Calculated properties

r2SCAN-D4//ωB97X-D3(BJ) gives the ionizing collision of an electron with a free TeO$_{2}$Br molecule producing TeO$_{2}$ + Br⁺ + 2e (remark: not checked against measurements) a reaction threshold energy from thermochemistry at 0 K of 12.88 eV.